Simulation summary

Task: estimate the DD-r²SCAN result for a substitutional S atom in c-silicon (spin state with total moment 0 μB for defect charge +2 and 1 μB for defect charge +1).
Answer: E(2+/+) - E_VBM 0.46 eV and E_CBM - E(2+/+) 0.69 eV
When Si (Fd-3m) is measured, the defect level below the conduction band is 0.3 eV (for S, double donor) and the defect level below the conduction band is 0.59 eV (for S, double donor, +/2+ transition, substitutional).

Q: What does r²SCAN + spin-orbit coupling + Boltzmann transport with a constant mean free path give for Y4PtGa12 in Im-3m (r2SCAN structure) (remark: not checked against measurements)?
A: The relative resistivity change in a transverse magnetic field (orbital effect, averaged over three axes, B times mean free path of 100 T nm) is 7.8 %, the relative resistivity change in a transverse magnetic field (orbital effect, averaged over three axes, B times mean free path of 1000 T nm) is 210 %, the longitudinal orbital MR (three-axis average, field × mean free path = 100 T nm) is 4.7 % and the longitudinal orbital MR (three-axis average, field × mean free path = 1000 T nm) is 33 %.

Task: estimate the HSE06 ΔSCF on r²SCAN geometries result for a Ga atom (with a share of the trapped electrons; neighbours O at 1.87, 1.91 and 1.98 Å; nearest metal In at 2.70 Å; 1.52 Å from the defect) at an O vacancy (charge 0; the missing O was bonded to 1 In, 1 Ga and 1 Zn; nearest metals Ga at 1.5 Å, In at 1.9 Å, Zn at 3.0 Å, Zn at 3.4 Å and Zn at 3.7 Å) in amorphous InGaZnO4 with a low mass density of 5.24 g cm⁻³ (remark: not checked against measurements; a learned potential made the glass).
Answer: Ga 2p core-level shift (CLS) from the mean Ga binding energy in the pristine film -0.09 eV

Task: estimate the ωB97M-V/SMD//B3LYP-D4 with no outer waters result for the uncharged aqueous species [Ta(NO2)(OH)4(H2O)] (distorted octahedral, singlet, ligand bound by 1 O; ligand, in any protonation state: nitrite).
Answer: highest occupied orbital eigenvalue εH -9.825 eV, energy of the lowest unoccupied molecular orbital (which may be diffuse) 0.567 eV, continuum solvation energy -124.8 kJ/mol and net dipole moment 7.81 D

Task: estimate the PBEsol ΔSCF on r²SCAN+rVV10 geometries result for an S atom (in a molecule with no bond to the surface; bonded to 3 O and C) of intact adsorbed MeSO3H on α-cristobalite SiO2 (101) with silanol number αOH = 4.9 nm⁻² (single silanols) (adsorption density 0.61 nm⁻²) (remark: its lab check passed, but had no case like this).
Answer: S 2p3/2 BE (vs. E_vac of the adsorbate-free surface, one-point calibration to experiment) 173.99 eV

Q: What does rev-vdW-DF2 give for the Zn_Rh defect 4.3 Å beneath the Al/Rh-terminated (110) surface of RhAl (remark: this method missed its lab check on pure metals)?
A: The substitutional energy of Zn at the Rh site (μ_Zn and μ_Rh from the pure solids) is 2.58 eV.

Task: estimate the r²SCAN+rVV10//rev-vdW-DF2 result for the reaction MoH2(Cp)* → MoH(Cp)* + H* on Si-terminated tetragonal MoSi2(112) (remark: the same calculation in rev-vdW-DF2 missed its lab check).
Answer: barrier height from the adsorbed reactant to the transition state 0.02 eV

Q: What does DFT (r2SCAN) give for a Ge-on-Zr substitution paired with an O self-interstitial in baddeleyite (zirconium dioxide) (O site (4 × Zr, 2.15–2.27 Å), q = 0) (remark: such values missed their lab check)?
A: The O 1s EB(defective) − EB(pristine) in the initial-state picture for an atom 2.8 Å from the defect centre is 0.43 eV, the O 1s EB(defective) − EB(pristine) in the initial-state picture for an atom 3.6 Å from the defect centre is 0.08 eV and the O 1s EB(defective) − EB(pristine) in the initial-state picture for an atom 3.7 Å from the defect centre is -0.07 eV.

Q: What does RPBE//rev-vdW-DF2 give for acac loss from adsorbed Zn(C2H5)(acac), giving Zn(C2H5)* + acac*, on Ru(0001) (acac: acetylacetonate) (remark: this method puts whole depositions too far uphill)?
A: The ΔE of reaction with adsorbates at infinite separation is -0.55 eV.

Q: What does HSE06 on r²SCAN geometries give for interstitial Li in amorphous AlN (EF = (E_VBM + E_CBM)/2) (remark: not checked against measurements; a learned potential made the glass)?
A: The most stable charge state is 1 e.

Q: What does rev-vdW-DF2 on r²SCAN+rVV10 geometries give for one CH4 molecule in BPSG (Si28B6P4O75 model, Si:B:P = 14:3:2) (at the diffusion bottleneck of one supercell, ring containing 5 Si, 1 B, 1 P and 7 O, centred 1.93 Å from the nearest atom of the undistorted network, closest approach H···O 2.10 Å) (remark: not checked against measurements; the glass is a bond-switching model)?
A: The permeation barrier (highest point on the lowest-barrier path through the glass, relative to the free gas) is 1.35 eV and the diffusion barrier (highest point on the lowest-barrier path through the glass, relative to the lowest-energy site) is 1.55 eV.

Q: What does LDA on r²SCAN geometries give for shear displacement of 1/2[1-10] across the (111) slip plane in carbon in #227 (on the shuffle plane) (remark: not checked against measurements)?
A: The γ_usf with in-plane atomic positions held fixed and relaxation along the plane normal is 10034 mJ/m².

Task: estimate the HSE06 on r²SCAN geometries result for an O atom (bonded to 3 In at 2.02 to 2.15 Å) in amorphous In-Ga-Zn oxide (In:Ga:Zn = 5:1:3) (defect-free, quenched sample 3) (remark: such values missed their lab check; a learned potential made the glass).
Answer: ¹⁷O QCC (C_Q) 5.08 MHz

Q: What does RPBE//rev-vdW-DF2 give for the decomposition of surface-bound RuH(PF3)4 to surface-bound RuH(PF3)3 and PF3 on aluminum-terminated RuAl(100) (remark: this method puts whole depositions too far uphill; an adsorbate has partly split)?
A: The ΔE of reaction with adsorbates at infinite separation is -1.88 eV.

Task: estimate the rev-vdW-DF2 on r²SCAN+rVV10 geometries result for one NH3 molecule in amorphous SiBCN with 8% H (modelled as Si28B24N54C8H10) (remark: not checked against measurements; the glass is a bond-switching model; for the intact gas, which may also react with the glass; in some cells counted from a lower form of the glass).
Answer: ΔE_sol (free gas → lowest-energy site, negative if exothermic, median over 5 cells) -1.32 eV

Task: estimate the hybrid DFT (HSE06) result for V_O defect in the interface region of a-SiO2 on a-InGaZnO4 (d = 3.3 Å from interface 1 into a-InGaZnO4, first shell 1 Ga / 1 In / 2 Zn) (remark: one site in one model; includes a wider rearrangement of the stack; not converged with the cell's size; a lower structure may be missing; this method missed its lab check).
Answer: effective electron correlation energy, U_eff, of the defect in charge state +1 -0.43 eV

Q: What does r²SCAN+rVV10 give for a free-standing (001) film of 6 cation layers cut from polar orthorhombic (Pca21) HfO2 (polar axis c, at +3% biaxial strain, bare, faces named by its polarization as cut) (remark: not checked against measurements)?
A: The energy of the corresponding bulk at the same strain with respect to unstrained monoclinic (P21/c) bulk is 130.3 meV per cation.

Task: estimate the rev-vdW-DF2 result for adsorbed NHN on Mo(111).
Answer: d(N_ads–Mo_surf), shortest 2.12 Å, N–N bond length in the adsorbate 1.47 Å and N–H bond length in the adsorbate 1.03 Å

Task: estimate the DFT (r2SCAN) result for an O vacancy in amorphous In-Ga oxide (In:Ga = 1:1) (mean over O sites bonded to 2 In + 2 Ga) (remark: a learned potential made the glass; not checked against measurements).
Answer: energy relative to the average O site, charge +2 -0.14 eV

Task: estimate the DFT (r2SCAN) result for a Ti interstitial in ordered Sc0.125Al0.875N in #8 (ordered alloy).
Answer: nearest-neighbour distance dNN of Ti (neighbour: N), charge +4 1.85 Å, nearest-neighbour distance dNN of Ti (neighbour: N), charge +3 1.91 Å, nearest-neighbour distance dNN of Ti (neighbour: N), charge +2 2.09 Å, nearest-neighbour distance dNN of Ti (neighbour: N), charge +1 2.20 Å, nearest-neighbour distance dNN of Ti (neighbour: N), charge -1 2.06 Å and nearest-neighbour distance dNN of Ti (neighbour: N), charge -3 2.02 Å

Q: What does hybrid DFT (HSE06) give for an H atom in an interstitial position near the boundary between orthorhombic Hf0.5Zr0.5O2(100) and amorphous SiO2 (within amorphous SiO2, 0.9 Å off interface 1, attached to 1 O in charge state q = +1, to 1 Si in charge state q = -1) (remark: one site in one model; the H stays a proton, with its electrons on the stack's own atoms; this method missed its lab check)?
A: The isotropic Zr-91 hyperfine coupling constant of the atom with the largest spin density, charge state 0 is 12.4 MHz.

Q: What does TASK on r²SCAN geometries give for SiGe:P (F-43m, [P] = 1.5×10²¹ cm⁻³, 6.25% of the Si sublattice) (long-range-ordered alloy, regularly spaced neutral dopants, constrained to the pristine r2SCAN cell, no SO coupling) (remark: the same calculation in HSE06 missed its lab check; the sampled k-points may miss some valleys)?
A: The electron effective mass from the plasma frequency (undoped host in jellium, same n) is 0.380 m_0 and the unscreened plasma frequency of the undoped host with the same number of electrons in a jellium background is 2.31 eV.

Task: estimate the DFT (r2SCAN) result for wz-AlN:Mg,Ti with 16.7% Mg and 16.7% Ti as percentages of all cation sites ((0001) layer biaxially strained by -2%, one Al32Mg8Ti8N48 quasirandom cell, no configurational averaging) (remark: the same calculation in r2SCAN+rVV10 missed its lab check).
Answer: electromechanical coupling coefficient k_t² 5.0 %

Task: estimate the r²SCAN+rVV10 result for the etch reaction 1/2 Y2O3(s) + 3 HCl(g) + pyridine(g) → YCl3(py)(g) + 1.5 H2O(g) (py = pyridine) of Y2O3 in its bulk form in Ia-3.
Answer: total reaction energy per atom removed -0.45 eV